DFT results

In3MoO7 (space group P21) | derived from Berry phases for the Born charges (r²SCAN+U) | largest principal Born effective charge of Mo: 7.62 e